Simulation summary

- NaTlNpF6 in P-31c, #163: r2SCAN electron effective mass mn* (density of states) 34 m_0, effective density of states for electrons at T = 300 K 5e+21 per cm³, E(next same-spin CB) − E(lowest CB) 0.00 eV, mh* (DOS) 29 m_0, valence-band effective DOS at 300 K 3.9e+21 per cm³, E(VB) − E(VB−1) in the spin channel of the valence-band maximum 0.00 eV
- Rb2SiSe3 in C2/m, #12: r2SCAN+rVV10 electron effective mass mn* (density of states) 1.0 m_0, effective density of states for electrons at T = 300 K 2.7e+19 per cm³, energy separation to the next conduction band 0.86 eV, hole effective mass 2.1 m_0, mh* (DOS) 2.0 m_0, valence-band effective DOS at 300 K 7.3e+19 per cm³
- TlCaVCl6 in P312, #149: r2SCAN+U+rVV10 electron effective mass mn* (density of states) 8.8 m_0, effective density of states for electrons at T = 300 K 6.5e+20 per cm³, E(next same-spin CB) − E(lowest CB) 1.26 eV, energy separation to the opposite-spin conduction band minimum 1.20 eV, hole effective mass 1.8 m_0, mh* (DOS) 1.9 m_0
- C7H9BrClNO4 in P-1: r2SCAN+rVV10 electron effective mass mn* (density of states) 4.1 m_0, effective density of states for electrons at T = 300 K 2.1e+20 per cm³, energy separation to the next conduction band 0.06 eV, hole effective mass 4.8 m_0, mh* (DOS) 4.5 m_0, valence-band effective DOS at 300 K 2.4e+20 per cm³